Computed values

1. niobium (110) surface, bare before adsorption, with 9.8 × 10¹⁴ S atoms/cm² adsorbed, 0.92 nm² cell: r²SCAN+rVV10 (remark: a rebuilt layer, which a real surface needn't reach) number of cleaved back bonds in the supercell 4
2. initially bare Ru(10-10), after adsorbing 2.2 F per nm², 0.92 nm² cell: r²SCAN+rVV10 (remark: not fully relaxed; r2SCAN+rVV10's magnetism here may be an artefact) number of cleaved back bonds in the supercell 0
3. AlN (0001) face bearing NH₃ on one in four first-layer Al atoms and NH₂ on all the others, once it has adsorbed 8.0 HCl/nm², 1.00 nm² cell: r²SCAN+rVV10 (remark: the polar slab has an unscreened field) number of cleaved back bonds in the supercell 0